Simulation summary

alpha-Al2O3, Zr–H defect pair (Zr_Al–H_i), charge +1, spin 1/2, about C1 symmetry
functional: HSE06
remark: this charge is never the stable one
total net spin on aluminum atoms: 0.01 electrons
total net spin on hydrogen atoms: 0.54 electrons
total net spin on oxygen atoms: 0.34 electrons
total net spin on zirconium atoms: 0.11 electrons